Simulation summary

Experimentally, NbO2 (I41/a) has a band gap of 0.88 eV.
Task: estimate the B1WC result for α-NbO2 (#88).
Answer: computed band gap 1.5 eV

Q: What does PBEsol give for monoclinic Co2SiGe (#4) (on the lattice of Ru2SiGe)?
A: The elastic Debye temperature is 355.8 K.